hydroxylated monoclinic HfO$_2$(-111) with 2.3 terminal and 2.3 bridging OH per nm², after adsorption of 0.8 HF per nm², 1.31 nm² surface cell
functional: rev-vdW-DF2//r²SCAN+rVV10
E$_{vac}$(modified) − E$_{vac}$(unmodified), each relative to the potential deep in the slab: -0.01 eV

amorphous InGaZnO_x (In/Ga/Zn molar ratio 2/1/1), O atom (bonded to 3 In and 1 Zn at 1.96 to 2.30 Å), undefected host, quenched structure no. 4
functional: r²SCAN with semicore states
remark: such values missed their lab check; a learned potential made the glass
¹⁷O NMR quadrupolar coupling parameter C_Q: -2.23 MHz

reaction Sc(Me-amd)* → Sc(CH3NC(CH3)NCH2)* + H* on Al/Sc-terminated Al3Sc(111), Me-amd: N,N'-dimethylacetamidinate
functional: harmonic transition-state theory on r²SCAN+rVV10//rev-vdW-DF2
remark: the same calculation in rev-vdW-DF2 missed its lab check on barriers
log₁₀ of the forward rate constant k$_f$ (s⁻¹) at 200 °C: 2.2
log₁₀ of the forward rate constant k$_f$ (s⁻¹) at 300 °C: 3.9
log₁₀ of the forward rate constant k$_f$ (s⁻¹) at 400 °C: 5.2
log10 of the backward rate constant in site⁻¹ s⁻¹ at 300 °C and unit coverages: 4.5

4H-carborundum [P6$_3$mc], carbon-site antimony, polytype 4H, site C_h, q = +1, carrier scattering excluded, direction-averaged
functional: HSE06 (partly with r²SCAN force constants) + T-matrix and Boltzmann transport
remark: the same calculation in r2SCAN missed its lab check on dopants that give free carriers; the defect's scattering is probably a little low; from a small supercell, whose images affect the defect strongly
lattice heat conductivity for 1 × 10¹⁷ defects per cubic centimetre at 300 K: 464 W m-1 K-1
κ$_L$ at 300 K with 1 × 10¹⁸ defects/cm³: 422 W m-1 K-1
k$_L$ (300 K, defect conc. 1e19 cm⁻³): 316 W m-1 K-1
lattice thermal conductivity at 300 K for a defect concentration of 1 × 10²⁰ cm⁻³: 151 W m-1 K-1